DFT results

InGeTe2 (R-3m), +0.5% uniaxial strain along [1-100]; DFT (r2SCAN); volume: 28.4 Å³/atom